{"formula": "anti-K2NiF4-type Bi2Ca4O", "xc": "DFT (PBEsol)", "volume [Å³/atom]": 26}
{"formula": "AlSc2YN4", "sg": "I4/mmm", "case": "-3.6% uniaxial strain along [001]", "xc": "PET-MAD-S 1.6 (machine-learned potential)", "volume [Å³/atom]": 11}